Computed values

| formula | space group | system | functional | remark | result |
|---|---|---|---|---|---|
| IrP2 | P21/c | wavelength: 630, thickness: 600, diameter: 10, bias: 0.5, gap: HSE06, bands: semilocal | HSE06, with r2SCAN's spin-orbit correction | - | calculated photodiode band gap 1.16 eV |
| In<sub>4</sub>LiP<sub>3</sub>TeS | Imm2 | - | r2SCAN+rVV10 | - | compression modulus 51 GPa |
| MgEuSr<sub>2</sub>Si<sub>2</sub>O<sub>8</sub> | P-1 | - | Boltzmann equation in r2SCAN | without scattering by spins | anisotropy factor κ<sub>lat</sub>(max)/κ<sub>lat</sub>(min) at T = 300 K from the BTE with the r2SCAN meta-GGA 1.31; smallest eigenvalue of the κ<sub>L</sub> tensor at 300 K (r2SCAN-BTE) 1.52 W m-1 K-1; isotropic average of the lattice thermal conductivity at 300 K at the r2SCAN level 1.8 W m-1 K-1 |
| Tl<sub>2</sub>Ni<sub>2</sub>O<sub>7</sub> (thallium nickel oxide) | Fd-3m | temperature: 900, bands: hse06, carriers: electrons, doping: 19 | perturbation theory (r2SCAN+U) | - | electronic dielectric constant supplied to AMSET 11.7 |
| Sc<sub>8</sub>Sb<sub>7</sub>Te | Fm-3m | spin-orbit: if heavy | the bands' velocities (r2SCAN, with PBEsol's spin-orbit correction) | - | r²SCAN intraband plasma frequency with spin-orbit coupling correction, if any 2.88 eV |
| MgGe<sub>4</sub>Se<sub>5</sub> | R3m | - | r2SCAN+rVV10 | - | formation enthalpy -0.40 eV/atom |
| ScRu4Ga4 | I4/mmm | - | r2SCAN | - | shear modulus G 37 GPa; Young's modulus (Y) 103 GPa |
| K<sub>5</sub>Cu<sub>3</sub>O<sub>4</sub> (potassium copper oxide) | P2<sub>1</sub> | - | r2SCAN+U | - | D<sub>calc</sub> 2.95 g/cm^3 |